Simulation summary

## SiMe3(NHSiMe3) adsorbed on bare Cu(100), coverage 0.99 per nm², intact
r2SCAN+rVV10 results
shortest adsorbate–surface H–Cu distance: 2.19 Å
largest C-H bond length change upon adsorption: 0.011 Å